compound	symmetry	system	theory	result
Co2NiSi6	Immm	(100) surface, 5.7 Å film	DFT-PBE	mean nearest-neighbor separation 2.313 Å; slab thickness d between the centres of the outermost atoms 3.827 Å; smallest interatomic separation 2.301 Å
(001) InSb surface	#205	11.9 Å thick film	DFT-PBEsol	mean nearest-neighbor separation 2.792 Å; slab thickness d between the centres of the outermost atoms 10.42 Å; smallest interatomic separation 2.759 Å
ordered AlTe0.5Se0.5	#160	freestanding sheet, N = 2 layers	PBE+D3(BJ)	mean nearest-neighbor separation 2.550 Å; thickness between the outermost atoms 13.36 Å; mean layer spacing 8.340 Å
In4GaAs5	R3m	(11-20) surface, 6.4 Å film	DFT-PBEsol	mean nearest-neighbor separation 2.575 Å; slab thickness d between the centres of the outermost atoms 4.849 Å; smallest interatomic separation 2.425 Å
Bi5SbTe9	#8	freestanding sheet, N = 2 layers	PBE+D3(BJ)	mean nearest-neighbor separation 3.063 Å; thickness between the outermost atoms 17.67 Å; mean layer spacing 10.15 Å
NbVN2	P-6m2	(11-20) surface, 5.7 Å film	DFT-PBEsol	mean nearest-neighbor separation 1.966 Å; slab thickness d between the centres of the outermost atoms 4.239 Å; smallest interatomic separation 1.877 Å
LuGaO3	R3c	(11-20) surface, 8.1 Å film	DFT-r2SCAN	mean nearest-neighbor separation 1.935 Å; slab thickness d between the centres of the outermost atoms 7.062 Å; smallest interatomic separation 1.841 Å
(100) NNbTa surface	#129	7.8 Å thick film	DFT-PBEsol	mean nearest-neighbor separation 2.115 Å; slab thickness d between the centres of the outermost atoms 6.520 Å; smallest interatomic separation 1.999 Å
(110) B6Ca surface	#221	8.8 Å thick film	DFT-r2SCAN	mean nearest-neighbor separation 1.849 Å; slab thickness d between the centres of the outermost atoms 7.561 Å; smallest interatomic separation 1.635 Å
NiSi2	Fm-3m	(110) surface, 7.7 Å film	DFT-PBE	mean nearest-neighbor separation 2.334 Å; slab thickness d between the centres of the outermost atoms 5.753 Å; smallest interatomic separation 2.295 Å
(11-20) ordered Hg0.5Mg0.5Te surface	#160	4.6 Å thick film	DFT-r2SCAN	mean nearest-neighbor separation 2.737 Å; slab thickness d between the centres of the outermost atoms 2.878 Å; smallest interatomic separation 2.723 Å
(111) fcc Au surface	-	11.7 Å thick film	DFT (LDA)	mean nearest-neighbor separation 2.860 Å; slab thickness d between the centres of the outermost atoms 9.360 Å; smallest interatomic separation 2.856 Å
(11-20) Bh CoPt surface	#187	5.4 Å thick film	DFT-PBEsol	mean nearest-neighbor separation 2.439 Å; slab thickness d between the centres of the outermost atoms 3.989 Å; smallest interatomic separation 2.371 Å
(0001) Ag2Au surface	#164	21.7 Å thick film	DFT-PBE	mean nearest-neighbor separation 2.919 Å; slab thickness d between the centres of the outermost atoms 19.07 Å; smallest interatomic separation 2.902 Å
(11-20) ordered HgSe0.5Te0.5 surface	#156	9.1 Å thick film	DFT-PBE	mean nearest-neighbor separation 2.699 Å; slab thickness d between the centres of the outermost atoms 7.584 Å; smallest interatomic separation 2.638 Å
HfSnTeSSe2	-	sheet	DFT-PBE	mean nearest-neighbor separation 2.661 Å; thickness between the outermost atoms 3.550 Å; a-axis length 7.669 Å; cell length b 7.678 Å; mean interatomic distance between sulfur and its 3 nearest neighbouring atoms 2.597 Å; mean interatomic distance between tellurium and its 3 nearest neighbouring atoms 2.982 Å